Calculated properties

K4InI3Br2 (space group C2/m, #12) / r²SCAN / average bond length from Br to its 6 closest atoms: 3.387 Å / average bond length from I to its 6 closest atoms: 3.496 Å
Ca4PBiBr2 (space group P2/m, #10) / HSE06 / average bond length from Br to its 6 closest atoms: 3.294 Å
Rb2I2BrCl (space group P-1, #2), superlattice period 2 + 2 / r²SCAN / average bond length from Br to its 6 closest atoms: 3.402 Å